With r2SCAN meta-GGA, we obtain for Mg₃NiPd₁₂ in P4/mmm a main component Vzz of the EFG tensor at Ni of 6.23 ×10²¹ V/m², an asymmetry parameter of the electric field gradient at Ni of 0.00, a magnitude of e²qQ/h at the Ni site of 24.4 MHz and a max. NQR freq. (Ni) of 12.2 MHz.
With r2SCAN+rVV10, we obtain for Ba₂SnSbAs in P2₁/m a main component Vzz of the EFG tensor at Sn of -12.2 ×10²¹ V/m², an asymmetry parameter of the electric field gradient at Sn of 0.14, a main component Vzz of the EFG tensor at Sb of -30.6 ×10²¹ V/m², an asymmetry parameter of the electric field gradient at Sb of 0.55, a magnitude of e²qQ/h at the Sb site of 401 MHz and a max. NQR freq. (Sb) of 114 MHz.
With r2SCAN+U+rVV10, we obtain for FeI₂Br in Imm2 a main component Vzz of the EFG tensor at Fe of 1.67 ×10²¹ V/m², an asymmetry parameter of the electric field gradient at Fe of 0.24, a main component Vzz of the EFG tensor at I of -37.3 ×10²¹ V/m², an asymmetry parameter of the electric field gradient at I of 0.16, a magnitude of e²qQ/h at the I site of 620 MHz and a max. NQR freq. (I) of 185 MHz.
With r2SCAN meta-GGA, we obtain for MgCu₅In₇ in Imm2 a main component Vzz of the EFG tensor at Mg of -0.82 ×10²¹ V/m², an asymmetry parameter of the electric field gradient at Mg of 0.13, a magnitude of e²qQ/h at the Mg site of 3.97 MHz and a max. NQR freq. (Mg) of 1.19 MHz.
With r2SCAN meta-GGA, we obtain for KNa₄CuO₂S in P4/mmm a main component Vzz of the EFG tensor at O of 3.78 ×10²¹ V/m², an asymmetry parameter of the electric field gradient at O of 0.00, a magnitude of e²qQ/h at the O site of 2.34 MHz, a max. NQR freq. (O) of 0.702 MHz, a main component Vzz of the EFG tensor at S of 3.97 ×10²¹ V/m² and an asymmetry parameter of the electric field gradient at S of 0.00.
With r2SCAN+U+rVV10, we obtain for K₃Cu₂NiBr₉ in C2/m a main component Vzz of the EFG tensor at Cu of -11.2 ×10²¹ V/m², an asymmetry parameter of the electric field gradient at Cu of 0.01, a magnitude of e²qQ/h at the Cu site of 59.5 MHz, a max. NQR freq. (Cu) of 29.8 MHz, a main component Vzz of the EFG tensor at Ni of -8.07 ×10²¹ V/m² and an asymmetry parameter of the electric field gradient at Ni of 0.02.
With r2SCAN meta-GGA, we obtain for MgPtNbO₆ in P4₂nm a main component Vzz of the EFG tensor at Mg of 0.59 ×10²¹ V/m², an asymmetry parameter of the electric field gradient at Mg of 0.42, a magnitude of e²qQ/h at the Mg site of 2.86 MHz, a max. NQR freq. (Mg) of 0.829 MHz, a main component Vzz of the EFG tensor at Nb of 3.58 ×10²¹ V/m² and an asymmetry parameter of the electric field gradient at Nb of 0.39.
Calculations on MoPdPt in Pmmm with r2SCAN meta-GGA yield a main component Vzz of the EFG tensor at Pd of -3.39 ×10²¹ V/m², an asymmetry parameter of the electric field gradient at Pd of 0.52, a magnitude of e²qQ/h at the Pd site of 54.0 MHz and a max. NQR freq. (Pd) of 15.5 MHz.
Calculations on ScTi₂NiIr₂Al₃ in Amm2 with r2SCAN meta-GGA yield a main component Vzz of the EFG tensor at Sc of -2.76 ×10²¹ V/m², an asymmetry parameter of the electric field gradient at Sc of 0.57, a magnitude of e²qQ/h at the Sc site of 14.7 MHz, a max. NQR freq. (Sc) of 3.04 MHz, a main component Vzz of the EFG tensor at Ti of 3.78 ×10²¹ V/m² and an asymmetry parameter of the electric field gradient at Ti of 0.22.
With r2SCAN meta-GGA, we obtain for La₃Ag₂Au₉ in Immm a main component Vzz of the EFG tensor at Ag of -3.60 ×10²¹ V/m² and an asymmetry parameter of the electric field gradient at Ag of 0.93.
Calculations on spinel Co₂SiO₄ with r2SCAN+U yield a main component Vzz of the EFG tensor at O of 8.03 ×10²¹ V/m², an asymmetry parameter of the electric field gradient at O of 0.01, a magnitude of e²qQ/h at the O site of 4.97 MHz and a max. NQR freq. (O) of 1.49 MHz.
Calculations on Sc5RhZn4 in P4/mmm with r2SCAN meta-GGA yield a main component Vzz of the EFG tensor at Rh of -2.26 ×10²¹ V/m² and an asymmetry parameter of the electric field gradient at Rh of 0.00.